First-principles data

When Cu3Sn (P63/mmc, #194) is calculated with PET-OMat-S (machine-learned potential), the energy of formation is -0.01 eV per atom. In the lab, Cu3Sn (ε) shows a formation enthalpy of -33 kJ/mol (298 K).